Simulation summary

Q: What does r²SCAN+rVV10 give for KAsSe2 (space group Cc)?
A: The bulk modulus is 15 GPa.